DFT results

When monoclinic SbAsTe<sub>3</sub> (space group C2/m) is calculated with HSE06, the calculated least direct gap is 1.03 eV.

We ran HSE06 on monoclinic In<sub>2</sub>Cu<sub>2</sub>Te<sub>3</sub>S (space group C2) and found that its calculated least direct gap is 0.99 eV.